DFT results

With r²SCAN+U, we obtain for La2CrO5 (#62) an electron effective mass m* of 17.00 m₀.
With r2SCAN, we obtain for BiGaCr2S6 (#11) an electron effective mass m* of 3.50 m₀.
Calculations on Ag2TiSnS4 (#31) with r2SCAN yield an electron effective mass m* of 1.40 m₀.
Calculations on C12H12AgN3O3S (#2) with r²SCAN+rVV10 yield an electron effective mass m* of 6.50 m₀.
Calculations on Sr2ScAsO6 (Fm-3m) with r2SCAN yield an electron effective mass m* of 0.56 m₀.
Calculations on CsNaPdH2 (#107) with r2SCAN yield an electron effective mass m* of 0.40 m₀.
With r2SCAN, we obtain for SrPo(BO3)2 (#148) an electron effective mass m* of 1.10 m₀.
Calculations on Ag2S2O7 (#2) with r2SCAN yield an electron effective mass m* of 0.51 m₀.
With r2SCAN, we obtain for LuBiV2O8 (I-4m2) an electron effective mass m* of 1.70 m₀.
Calculations on YNb3(PO4)6 (R3) with r2SCAN yield an electron effective mass m* of 7.00 m₀.
Calculations on ZnH2Cl2 (#131) with r²SCAN+rVV10 yield an electron effective mass m* of 0.71 m₀.
With r2SCAN, we obtain for LiBeF3 (#15) an electron effective mass m* of 0.73 m₀.
With r²SCAN+rVV10, we obtain for MgGa2S4 (#166) an electron effective mass m* of 0.24 m₀.
With r2SCAN, we obtain for K4Zn3PdF12 (#229) an electron effective mass m* of 21.00 m₀.
With r²SCAN+rVV10, we obtain for Rb2BaHg2Se4 (#12) an electron effective mass m* of 0.23 m₀.
Calculations on Rb3KTl2F6 (C2/m) with r2SCAN yield an electron effective mass m* of 0.62 m₀.
Calculations on SbO(PO4) (#15) with r2SCAN yield an electron effective mass m* of 0.65 m₀.
Calculations on BaSr3Bi2O (I4mm) with r²SCAN+rVV10 yield an electron effective mass m* of 0.24 m₀.
Calculations on C14H14FNO2 (P-1) with r²SCAN+rVV10 yield an electron effective mass m* of 6.10 m₀.
Calculations on BaBe2AsP (#107) with r2SCAN yield an electron effective mass m* of 0.50 m₀.
With r²SCAN+rVV10, we obtain for CsCrP2Se5S2 (C2) an electron effective mass m* of 4.20 m₀.
With r2SCAN, we obtain for RbCr5S8 (#12) an electron effective mass m* of 1.40 m₀.
With r²SCAN+rVV10, we obtain for C14H18N4O4 (#14) an electron effective mass m* of 9.60 m₀.
Calculations on PbTcO4F (#12) with r²SCAN+rVV10 yield an electron effective mass m* of 2.20 m₀.
Calculations on SrP8N14 (#63) with r2SCAN yield an electron effective mass m* of 0.90 m₀.
Calculations on C4H14Cl2N2Pd (P21/c) with r²SCAN+rVV10 yield an electron effective mass m* of 5.40 m₀.
With r2SCAN, we obtain for Mg3AlSb3 (#62) an electron effective mass m* of 0.42 m₀.
With r²SCAN+U, we obtain for FeV3O8 (Cm) an electron effective mass m* of 36.00 m₀.
Calculations on K5AmO6 (#12) with r2SCAN yield an electron effective mass m* of 35.00 m₀.
With r2SCAN, we obtain for HoErAg2Se4 (#35) an electron effective mass m* of 0.46 m₀.
With r2SCAN, we obtain for Ba2RuO5(OH) (Cm) an electron effective mass m* of 4.10 m₀.
Calculations on Sr2Ta2O7 (#12) with r2SCAN yield an electron effective mass m* of 2.60 m₀.